When ZnSiO3 (space group Cmme) is calculated with HSE, the D_calc is 3.35 g/cm^3 and the formation energy ΔEcp relative to the most competing phases is 32 meV/atom. Measurements on ZnSiO3 (amorphous) find a density of 3.86 g/cm³ (glass).
When Hf4C3O (space group Cmmm) is calculated with r²SCAN+rVV10, the D_calc is 13.01 g/cm^3, the formation energy ΔEcp relative to the most competing phases is 21 meV/atom, the cohesive energy (E_coh) is 8.18 eV atom⁻¹ and the total DOS at the Fermi energy is 0.20 per eV per atom.
We ran r²SCAN+U on alpha-GaF3 and found that its D_calc is 4.57 g/cm^3 and its formation energy ΔEcp relative to the most competing phases is -1045 meV/atom. Experimentally, GaF3 (R-3c) has a density of 4.47 g/cm³ (rhombohedral).
We ran r²SCAN+rVV10 on RbSr2As5 (space group Cmc2_1) and found that its D_calc is 4.73 g/cm^3, its formation energy ΔEcp relative to the most competing phases is 24 meV/atom and its cohesive energy (E_coh) is 3.35 eV atom⁻¹.
When Sc3SeS2 (space group Immm) is calculated with r²SCAN+rVV10, the D_calc is 4.18 g/cm^3, the formation energy ΔEcp relative to the most competing phases is 53 meV/atom, the cohesive energy (E_coh) is 5.62 eV atom⁻¹ and the total DOS at the Fermi energy is 0.51 per eV per atom.
We ran r²SCAN+rVV10 on palmierite-type Ba3Nb2O8 and found that its D_calc is 5.41 g/cm^3, its formation energy ΔEcp relative to the most competing phases is 45 meV/atom and its cohesive energy (E_coh) is 6.51 eV atom⁻¹.
We ran r²SCAN on YRh3B2 (space group P6/mmm) and found that its D_calc is 8.87 g/cm^3, its formation energy ΔEcp relative to the most competing phases is 2 meV/atom, its cohesive energy (E_coh) is 6.24 eV atom⁻¹ and its total DOS at the Fermi energy is 0.36 per eV per atom.
We ran r²SCAN+rVV10 on OsSi2 (space group Cmce) and found that its D_calc is 9.71 g/cm^3, its formation energy ΔEcp relative to the most competing phases is -105 meV/atom and its cohesive energy (E_coh) is 6.55 eV atom⁻¹. Experiment gives it a density of 9.66 g/cm³ (orthorhombic, X-ray density, X-ray diffraction).
When trigonal BiPO4 is calculated with r²SCAN+rVV10, the D_calc is 5.59 g/cm^3, the formation energy ΔEcp relative to the most competing phases is 35 meV/atom and the cohesive energy (E_coh) is 5.03 eV atom⁻¹. Experiment gives it a density of 5.534 g/cm³ (ximengite, X-ray).
We ran r²SCAN+rVV10 on Th2Mg3Cd (space group P6_3/mmc) and found that its D_calc is 7.06 g/cm^3, its formation energy ΔEcp relative to the most competing phases is 5 meV/atom, its cohesive energy (E_coh) is 3.31 eV atom⁻¹ and its total DOS at the Fermi energy is 0.64 per eV per atom.
We ran r²SCAN+U on LiFeTiO4 (space group Imma) and found that its D_calc is 3.91 g/cm^3 and its formation energy ΔEcp relative to the most competing phases is 39 meV/atom.
When K2MoF5 (space group C2/c) is calculated with r²SCAN+rVV10, the D_calc is 3.28 g/cm^3, the formation energy ΔEcp relative to the most competing phases is 22 meV/atom and the cohesive energy (E_coh) is 4.42 eV atom⁻¹.